{"compound": "CoPdNi", "space_group": "P3m1", "system": "(11-20) face, 6.5 Å thin film", "method": "RPBE", "WF [eV]": 4.13}
{"compound": "WTiO4", "space_group": "Pmma", "system": "(100) face, 3.9 Å thin film", "method": "r2SCAN meta-GGA", "WF [eV]": 4.42}